Computed values

With PBE+D3(BJ), we obtain for BiSbTe2 (P3m1) (-3.6% biaxial strain in the (0001) plane, other dimensions held) an average distance from each atom to its closest neighbor of 3.008 angstrom, a shortest Te–neighbor distance in the first coordination shell of 2.965 angstrom and a longest Te bond length in the first coordination shell of 3.282 angstrom.
With rev-vdW-DF2, we obtain for Al$_{2}$ClP (#187) (using the Ga$_{2}$PCl cell parameters) an average distance from each atom to its closest neighbor of 2.469 angstrom and an avg. NN distance at the Al site (3 neighbors) of 2.469 angstrom.
With PBEsol, we obtain for CoFe$_{2}$Pd (#65) (ε$_{biax}$ = +2% in the (010) plane, all other strains zero) an average distance from each atom to its closest neighbor of 2.456 angstrom, a shortest Fe–neighbor distance in the first coordination shell of 2.283 angstrom and a longest Fe bond length in the first coordination shell of 2.819 angstrom.
Calculations on rhombohedral GeBiSbTe₄ (R3m, no. 160) (+1.6% uniaxial strain along [1-100], other dimensions held) with rev-vdW-DF2 yield an average distance from each atom to its closest neighbor of 3.027 angstrom, a shortest Ge–neighbor distance in the first coordination shell of 2.909 angstrom and a longest Ge bond length in the first coordination shell of 3.123 angstrom.
With PBEsol, we obtain for RuS$_{2}$ (#205) (using the FeS$_{2}$ cell parameters) an average distance from each atom to its closest neighbor of 2.134 angstrom and an avg. NN distance at the Ru site (6 neighbors) of 2.231 angstrom.
With PBEsol, we obtain for GaInP$_{2}$ (#156) (ε$_{biax}$ = -4.5% in the (0001) plane, all other strains zero) an average distance from each atom to its closest neighbor of 2.360 angstrom, a shortest In–neighbor distance in the first coordination shell of 2.431 angstrom and a longest In bond length in the first coordination shell of 2.486 angstrom.
With PBE, we obtain for Pb2SnTiO6 (Pmm2) (+2.25% shear strain between [100] and [010]) an average distance from each atom to its closest neighbor of 2.042 angstrom, a shortest Sn–neighbor distance in the first coordination shell of 1.965 angstrom and a longest Sn bond length in the first coordination shell of 2.078 angstrom.
Calculations on a 2D form of Hf$_{3}$SSe$_{5}$ (under an in-plane biaxial strain of +2.4%) with PBE yield an average distance from each atom to its closest neighbor of 2.646 angstrom, a thickness between the outermost atoms of 3.098 angstrom, a shortest S–neighbor distance in the first coordination shell of 2.569 angstrom and a longest S bond length in the first coordination shell of 2.569 angstrom.
With PBE, we obtain for YScAlN3 (C2/m) (+2.4% uniaxial strain along [001], other dimensions held) an average distance from each atom to its closest neighbor of 2.164 angstrom, a shortest Y–neighbor distance in the first coordination shell of 2.323 angstrom and a longest Y bond length in the first coordination shell of 2.425 angstrom.
Calculations on B$_{2}$O$_{3}$ (#167) (ε$_{biax}$ = +3% in the (0001) plane, all other strains zero) with r²SCAN+rVV10 yield an average distance from each atom to its closest neighbor of 1.378 angstrom, a shortest B–neighbor distance in the first coordination shell of 1.378 angstrom and a longest B bond length in the first coordination shell of 1.378 angstrom.
With PBE, we obtain for GaHf$_{2}$LiO$_{6}$ (#123) (using the LiGaTi$_{2}$O$_{6}$ cell parameters) an average distance from each atom to its closest neighbor of 2.069 angstrom and an avg. NN distance at the Hf site (6 neighbors) of 1.944 angstrom.
With PBE, we obtain for Li2PdH4 (I4/mmm) (+3% biaxial strain in the (001) plane, other dimensions held) an average distance from each atom to its closest neighbor of 1.825 angstrom, a shortest Pd–neighbor distance in the first coordination shell of 1.650 angstrom and a longest Pd bond length in the first coordination shell of 1.650 angstrom.